{"compound": "ScRh3Si7", "space_group": "R-3c", "system": "Ge at the Si position (8-fold site), 1 in 28", "method": "PET-OMat-S (machine-learned potential)", "ΔE_sub [eV]": 0.40}